DFT results

Task: estimate the LDA result for Ti5Pd (Cmmm).
Answer: N(E) within ~0.2 eV of E_F 1.407 states/eV per atom

Q: What does r2SCAN+D3(BJ)-ATM give for the barium lutetium oxide BaLu₂O₄ (#227)?
A: The atomic volume is 17 Å³/atom.